Simulation summary

HSE predicts that S_P⁰ in copper thiophosphate (Cu₃PS₄) [No. 215] (supercell of 32 atoms) has a density of states within about 0.4 eV of the Fermi energy of 0.160 states/eV per atom.
HSE03 predicts that V_W⁰ (site 3 of 4) in ordered W₀.₈₇₅Mo₀.₁₂₅N [No. 3] (supercell of 32 atoms) has a density of states within about 0.4 eV of the Fermi energy of 0.382 states/eV per atom.
vdW-DF2 gives TiCoSi [No. 11] a density of states within about 0.4 eV of the Fermi energy of 0.748 states/eV per atom.
OFR2 gives Zr₂Ti₆Si₇Ge [No. 8] a density of states within about 0.4 eV of the Fermi energy of 0.399 states/eV per atom.
r2SCAN+D3(BJ) predicts that Sn_S in 2H-tantalum disulfide (25% Sn doping) has a density of states within about 0.4 eV of the Fermi energy of 0.503 states/eV per atom.
revTPSS gives Cd_In (site 2 of 2) in Mg₁₂PtIn₃ [No. 123] (1/6 substitution) a density of states within about 0.4 eV of the Fermi energy of 0.415 states/eV per atom.
TM gives BaYMnS4 [P21/m] a density of states within about 0.4 eV of the Fermi energy of 0.237 states/eV per atom, a DOS spin polarization near EF of 98.48 % and a largest on-site spin moment of 3.337 Bohr magnetons.
HSE06+D3(BJ) gives Ga₃BiSb₂Se₆Te₃ [No. 157] a density of states within about 0.4 eV of the Fermi energy of 0.064 states/eV per atom.
WC predicts that Ta_Zr in Zr₃Zn₃N [No. 227] (1/12 substitution) has a density of states within about 0.4 eV of the Fermi energy of 0.649 states/eV per atom.
r2SCAN+rVV10 gives Ti_Co in Mn₂CoGa [No. 216] (1/8 substitution) (remark: doubtful) a density of states within about 0.4 eV of the Fermi energy of 0.545 states/eV per atom, a DOS spin polarization near EF of -12.43 %, a total spin moment ms of the cell of 59.88 Bohr magnetons and a largest on-site spin moment of 3.625 Bohr magnetons.
r2SCAN+SOC predicts that Ta_Nb (8-fold site) in Ti₂Nb₅Mo [No. 139] (4% Ta doping) has a density of states within about 0.4 eV of the Fermi energy of 1.387 states/eV per atom.
MS-PBEl predicts that MgCdSSe [P4/mmm] has a density of states within about 0.4 eV of the Fermi energy of 0.110 states/eV per atom.
r2SCAN+SOC predicts that Sn_Ga⁰ in Zr₄GaSnC₂ [No. 187] (supercell of 32 atoms) has a density of states within about 0.4 eV of the Fermi energy of 0.309 states/eV per atom.
GGA-PBEsol gives In_Sn⁰ (4-fold site) in La₂Rh₄InSn₃ [No. 115] (supercell of 30 atoms) a density of states within about 0.4 eV of the Fermi energy of 0.717 states/eV per atom.
r²SCAN predicts that S_Se (next to 4 In) in CaMnIn₄Se₈ [No. 160] (1/16 substitution) has a density of states within about 0.4 eV of the Fermi energy of 0.118 states/eV per atom, a DOS spin polarization near EF of 90.05 %, a total spin moment ms of the cell of 9.91 Bohr magnetons and a largest on-site spin moment of 4.483 Bohr magnetons.
SCAN predicts that Bi_Si in AlB2-type yttrium disilicide (1/16 substitution) has a density of states within about 0.4 eV of the Fermi energy of 0.478 states/eV per atom.
r2SCAN-L predicts that Cr_Sc⁰ in Sc₂IrCrO₈ [No. 65] (supercell of 24 atoms) (remark: doubtful) has a density of states within about 0.4 eV of the Fermi energy of 0.455 states/eV per atom, a DOS spin polarization near EF of 41.78 %, a total spin moment ms of the cell of 5.021 Bohr magnetons and a largest on-site spin moment of 2.076 Bohr magnetons.
GGA-PBEsol predicts that HfTaPt2Si2 [Pmn21] has a density of states within about 0.4 eV of the Fermi energy of 0.449 states/eV per atom and a ΔH_mix relative to HfPtSi (Pnma) and TaPtSi (Pnma) of 6.491 meV per atom.
vdW-DF2 predicts that WMo₂Ga [No. 131] has a density of states within about 0.4 eV of the Fermi energy of 0.486 states/eV per atom.
r2SCAN+rVV10 gives Zn_Co (next to 4 Co and 8 Ni) in Co₃Ni₄ [No. 139] (16.7% Zn doping) a density of states within about 0.4 eV of the Fermi energy of 0.944 states/eV per atom, a DOS spin polarization near EF of -69.07 %, a total spin moment ms of the cell of 14.3 Bohr magnetons and a largest on-site spin moment of 1.966 Bohr magnetons.
HSE gives BaPd₂Al₉ [No. 191] a density of states within about 0.4 eV of the Fermi energy of 0.299 states/eV per atom.
SG4 predicts that hR24-tungsten triboride has a density of states within about 0.4 eV of the Fermi energy of 0.104 states/eV per atom.
DFT-LDA predicts that Sc_In⁰ in Sc₃In₂Al [No. 123] (supercell of 24 atoms) has a density of states within about 0.4 eV of the Fermi energy of 0.854 states/eV per atom.
HSE gives Oᵢ⁰ in Hf₄Zr₃N₇ [No. 12] (supercell of 42 atoms) a density of states within about 0.4 eV of the Fermi energy of 0.250 states/eV per atom.